r²SCAN gives trigonal NbMgTeO6 (space group #163) a ⟨μ_spin(Nb)⟩ including induced moments of 0.34 μ_B and a ⟨μ_spin(Te)⟩ including induced moments of 0.62 μ_B.
r²SCAN gives TiRhAl5 (space group P4/mmm) a rigidity modulus of 73.1 GPa, an E of 183 GPa, a Poisson's ratio σ of 0.25, a density ρ of 4.24 g/cc, a K of 124 GPa and a universal elastic anisotropy index of 0.13.
r²SCAN predicts that rhombohedral RbLaBe2F8 (rubidium lanthanum beryllium fluoride) (space group #148) has a 2p orbital population per F atom (occupied states) of 5.6 and a band center ε_2p − E_VBM of occupied F states of -2.10 eV.
r²SCAN gives monoclinic Au5Sb (gold antimonide) (space group #12) an ωp of 6.55 eV, an RMS Fermi velocity of 9.40 ×10⁵ m/s, a product of electrical resistivity ρ and carrier mean free path λ of 11.4 ×10⁻¹⁶ Ω m², a lowest free-carrier plasma energy of 6.23 eV, a maximum plasma frequency of 6.81 eV and a ρ × λ (best axis) of 10.5 ×10⁻¹⁶ Ω m².
r²SCAN gives Y6GaAl5 (space group Cmmm) an enthalpy of formation of -0.5 eV per atom.
r2SCAN+U predicts that orthorhombic CuNiPt2O6 (copper nickel platinum oxide) (space group #65) has a ⟨V_Bader⟩(Cu) of 9.4 Å3, a ⟨V_Bader⟩(Ni) of 10.8 Å3, a ⟨V_Bader⟩(Pt) of 12.7 Å3 and a ⟨V_Bader⟩(O) of 10.0 Å3.
r²SCAN predicts that orthorhombic La2IrZn5 intermetallic (space group #63) has a V/N of 20 Å³ per atom.
r²SCAN predicts that orthorhombic VO2F (space group #19) has a principal EFG component Vzz at the V site of 7.32 ×10²¹ V/m², an EFG asymmetry (V) of 0.69, a magnitude of e²qQ/h at the V site of 9.21 MHz, a position of the highest-frequency peak in the vanadium NQR spectrum of 1.87 MHz, a principal EFG component Vzz at the F site of 8.27 ×10²¹ V/m² and an EFG asymmetry (F) of 0.06.